When an a-LaScO3/4H-SiC stack is calculated with r²SCAN with hybrid band edges (remark: a learned potential made the glass; this method failed a lab check: barrier for electrons), the electron barrier is 0.0300 eV.
When the Pm-3m ruthenium aluminide (100)/Pa-3 platinum diphosphide (100) interface is calculated with r²SCAN+rVV10 with HSE06 band edges (remark: this method failed a lab check: a barrier's change between two metals on one substrate), the electron barrier is 1.06 eV and the hole barrier is 0.698 eV.
We ran r²SCAN+rVV10 on Fm-3m VH2(111) on Fm-3m BaTe(100) (remark: this method failed a lab check: work of separation) and found that its work of separation is 0.525 J/m².
When La2H4Br [R-3m] is calculated with r²SCAN+rVV10, the volume is 15.9 Å³/atom.
When P63/mmc PdTe(0001) on P2/c InNbO4(010) is calculated with r²SCAN+rVV10, the shortest distance across is 2.84 Å.
When the Fd-3m zinc gallate (110)/Fd-3m zinc rhodium oxide (110) heterojunction, lattice match 2 is calculated with r²SCAN+rVV10 with HSE06 band edges, the valence offset (film less substrate) is -1.81 eV and the conduction offset (film less substrate) is -0.323 eV.
When the Fm-3m strontium fluoride (110)/P6_3/mmc silver cobalt oxide (10-10) heterojunction is calculated with r²SCAN+rVV10 with HSE06 band edges, the valence offset (film less substrate) is -2.78 eV and the conduction offset (film less substrate) is 3.50 eV.
When P4_2/mnm ruthenium dioxide (100) on top of F-43m aluminum antimonide (110) is calculated with r²SCAN+rVV10, the shortest distance across is 1.75 Å and the interface dipole is 1.31 eV.
We ran r²SCAN+rVV10 on P-3m1 tin disulfide (0001) on top of P4_2/ncm gold(I) iodide (001) and found that its work of separation is 0.214 J/m², its shortest distance across is 3.69 Å and its interface dipole is 0.281 eV.
When titanium aluminide on top of InGaAs2 (001) is calculated with r²SCAN with HSE06 band edges (remark: this method failed a lab check: a barrier's change between two contacts on one III–V crystal; this method failed a lab check: a barrier's change between two nitrides or other such compounds on Si or Ge), the electron barrier is -0.197 eV and the hole barrier is 0.716 eV.
When the P-3m1 magnesium iodide (0001)/P6_3/mmc SrIn2P2 (0001) heterojunction, lattice match 2 is calculated with r²SCAN+rVV10 with HSE06 band edges, the valence offset (film less substrate) is -2.56 eV and the conduction offset (film less substrate) is 0.573 eV.
When Im-3m tungsten (110) on top of 4H silicon carbide (10-10) is calculated with r²SCAN+rVV10 (remark: this method failed a lab check: work of separation), the work of separation is 4.01 J/m².
We ran DFT (PBEsol) on VW4B3 [I4/mcm] (partner: Cu(001)) and found that its work of adhesion to Cu(001) by PBEsol is 4.40 J/m².
When Fm-3m rhodium (100) on top of Pm-3m strontium titanate (100) is calculated with r²SCAN+rVV10, the shortest distance across is 2.06 Å and the interface dipole is 0.762 eV.
When the Fm-3m terbium nitride (100)/P6_3mc cadmium sulfide (11-20) heterojunction is calculated with r²SCAN+rVV10 with HSE06 band edges (remark: 4f levels left out), the valence offset (film less substrate) is 0.838 eV and the conduction offset (film less substrate) is -0.625 eV.
When the Fm-3m lithium bromide (100)/P2_1/c lanthanum disilicate (011) heterojunction is calculated with r²SCAN+rVV10 with HSE06 band edges, the valence offset (film less substrate) is 0.261 eV and the conduction offset (film less substrate) is -0.554 eV.